{"formula": "periclase (magnesia)", "case": "F_O–F_O, charge +1, spin 1/2, about D2h symmetry, nucleus: F with 4 Mg at 2.03 to 2.19 Å, part of the defect, 2.4 Å from the atom with the most spin, mean of 2 alike", "xc": "r2SCAN on HSE06 geometries", "remark": "this charge is never the stable one; in a test radical the isotropic part was over 25% off the all-electron value", "isotropic ¹⁹F hyperfine coupling constant [MHz]": 1522, "axial component b of the fluorine-19 hyperfine interaction (A∥ = a_iso + 2b) [MHz]": 49.1}
{"formula": "corundum (aluminium oxide)", "case": "F_O–N_O, charge +1, spin 1/2, about C1 symmetry, nucleus: F with 3 Al at 1.89 to 2.16 Å, part of the defect, 2.66 Å from the atom with the most spin", "xc": "PBEsol on HSE06 geometries", "remark": "in a test radical the isotropic part was over 25% off the all-electron value", "isotropic ¹⁹F hyperfine coupling constant [MHz]": -13.0, "axial component b of the fluorine-19 hyperfine interaction (A∥ = a_iso + 2b) [MHz]": 2.78}
{"formula": "4H-carborundum", "case": "B_C–Fᵢ, 4H polytype, charge -1, spin 1/2, on the quasi-cubic site of C, about Cs symmetry, nucleus: F with 3 Si at 1.88 to 1.93 Å and 1 B at 2.14 Å, part of the defect, 2.14 Å from the atom with the most spin", "xc": "DD-PBE0 on HSE06 geometries", "remark": "this charge is never the stable one", "isotropic ¹⁹F hyperfine coupling constant [MHz]": 359, "axial component b of the fluorine-19 hyperfine interaction (A∥ = a_iso + 2b) [MHz]": 206, "spin density integrated over the atom's Voronoi cell [electrons]": 0.105}
{"formula": "A-type lanthanum(III) oxide", "case": "F_O–Hf_La, charge -1, spin 1/2, on the O site with 6 La at a mean 2.73 Å, about C1 symmetry, nucleus: F with 5 La at 2.59 to 2.95 Å and 2 O at 2.92 to 2.97 Å, part of the defect, 2.76 Å from the atom with the most spin", "xc": "PBEsol on HSE06 geometries", "remark": "the cell is far too small for this state; in a test radical the isotropic part was over 25% off the all-electron value", "isotropic ¹⁹F hyperfine coupling constant [MHz]": 10.1, "axial component b of the fluorine-19 hyperfine interaction (A∥ = a_iso + 2b) [MHz]": 0.70}
{"formula": "zircon-type hafnium orthosilicate", "case": "F_O–Si_Hf, charge +2, spin 1/2, about C1 symmetry, nucleus: F with 1 Si at 1.64 Å and 1 Hf at 2.47 Å, part of the defect, 2.82 Å from the atom with the most spin", "xc": "HSE", "remark": "in a test radical the isotropic part was over 25% off the all-electron value", "isotropic ¹⁹F hyperfine coupling constant [MHz]": -8.48, "axial component b of the fluorine-19 hyperfine interaction (A∥ = a_iso + 2b) [MHz]": 2.72}
{"formula": "argutite (germanium oxide)", "case": "As_Ge–F_O, charge +1, spin 1/2, about Cs symmetry, nucleus: F with 2 Ge at 1.92 to 1.98 Å, part of the defect, 2.25 Å from the atom with the most spin", "xc": "PBEsol on HSE06 geometries", "remark": "this charge is never the stable one; in a test radical the isotropic part was over 25% off the all-electron value", "isotropic ¹⁹F hyperfine coupling constant [MHz]": 433, "axial component b of the fluorine-19 hyperfine interaction (A∥ = a_iso + 2b) [MHz]": 85.5}
{"formula": "monoclinic hafnium dioxide", "case": "F_O–Ti_Hf, charge 0, spin 1/2, on the O site with 3 Hf at a mean 2.08 Å, about C1 symmetry, nucleus: F with 2 Hf at 2.12 to 2.24 Å and 1 Ti at 2.21 Å, part of the defect, 2.21 Å from the atom with the most spin", "xc": "r2SCAN on HSE06 geometries", "remark": "in a test radical the isotropic part was over 25% off the all-electron value", "isotropic ¹⁹F hyperfine coupling constant [MHz]": 14.7, "axial component b of the fluorine-19 hyperfine interaction (A∥ = a_iso + 2b) [MHz]": 12.8}
{"formula": "Si2N2O", "sg": "Cmc21", "case": "F on O's site next to O on N's site, charge +1, spin 1/2, about C1 symmetry, nucleus: F with 1 Si at 1.66 Å, part of the defect, 2.15 Å from the atom with the most spin", "xc": "DD-PBE0 on HSE06 geometries", "remark": "this charge is never the stable one", "isotropic ¹⁹F hyperfine coupling constant [MHz]": 984, "axial component b of the fluorine-19 hyperfine interaction (A∥ = a_iso + 2b) [MHz]": 141, "spin density integrated over the atom's Voronoi cell [electrons]": 0.122}
{"formula": "elemental silicon-I", "case": "S_Si–Fᵢ, charge 0, spin 1/2, about Cs symmetry, nucleus: F with 1 Si at 1.62 Å, part of the defect, 3.24 Å from the atom with the most spin", "xc": "HSE", "remark": "probably depends on the cell's size; sensitive to the k-mesh; rough, as it's sensitive to the k-mesh; in a test radical the isotropic part was over 25% off the all-electron value", "isotropic ¹⁹F hyperfine coupling constant [MHz]": 37.1, "axial component b of the fluorine-19 hyperfine interaction (A∥ = a_iso + 2b) [MHz]": 2.79}
{"formula": "monoclinic zirconium oxide", "case": "F_O–Nb_Zr, charge 0, spin 1, on the O site with 3 Zr at a mean 2.09 Å, about C1 symmetry, nucleus: F with 2 Zr at 2.15 to 2.26 Å and 1 Nb at 2.22 Å, part of the defect, 2.22 Å from the atom with the most spin", "xc": "DD-PBE0 on HSE06 geometries", "isotropic ¹⁹F hyperfine coupling constant [MHz]": -0.99, "axial component b of the fluorine-19 hyperfine interaction (A∥ = a_iso + 2b) [MHz]": 10.4, "spin density integrated over the atom's Voronoi cell [electrons]": 0.057}
{"formula": "wurtzite GaN", "sg": "P63mc", "case": "F on N's site next to Mn on Ga's site, charge -1, spin 5/2, about C1 symmetry, nucleus: F with 2 Ga at 1.88 to 2.13 Å and 1 Mn at 2.09 Å, part of the defect, 2.09 Å from the atom with the most spin", "xc": "r2SCAN on HSE06 geometries", "remark": "in a test radical the isotropic part was over 25% off the all-electron value", "isotropic ¹⁹F hyperfine coupling constant [MHz]": 91.3, "axial component b of the fluorine-19 hyperfine interaction (A∥ = a_iso + 2b) [MHz]": 9.62}